First-principles data

According to optB86b-vdW, V6BiSb3 in R3m (remark: doubtful: it includes the strain energy of another functional's geometry) has an enthalpy of formation of -0.1 eV per atom.